DFT results

1. CuPdAu2Ni2Sn4 (P3m1), superlattice with 1/1 periodicity: optPBE-vdW density of electronic states g(E) within roughly 0.4 eV on either side of the Fermi level 0.353 states/eV per atom
2. ordered SrAl0.5In0.5Bi2 (P4/mmm), superlattice with 1/1 periodicity: r2SCAN+D4 (remark: doubtful: the k-mesh, or the interpolation on it, may be too coarse) density of electronic states g(E) within roughly 0.4 eV on either side of the Fermi level 0.472 states/eV per atom
3. FePdNi4 (P-3m1), superlattice with 2/2 periodicity: DFT-LDA density of electronic states g(E) within roughly 0.4 eV on either side of the Fermi level 1.375 states/eV per atom, spin polarization around the Fermi energy -52.20 %, largest local spin magnetic moment μ_spin 2.518 μ_B
4. CoCuPtAl2 (Pmn21), superlattice with 2/2 periodicity: r²SCAN density of electronic states g(E) within roughly 0.4 eV on either side of the Fermi level 0.490 states/eV per atom